DFT results

When a (010)-oriented surface of RhNiCu₂ (space group C2/m, #12) (5.1 Å thick film) is calculated with GGA-PBEsol, the electronic density of states near the Fermi level (within about 0.2 eV) is 1.405 states/eV per atom, the spin polarization near the Fermi level is -51.44 % and the maximum site-projected spin moment is 0.569 Bohr magnetons.

We ran GGA-PBEsol on Au substituting for Al in Pd2Al (space group Pnma) (1 in 8) and found that its energy of substitution is 2.41 eV.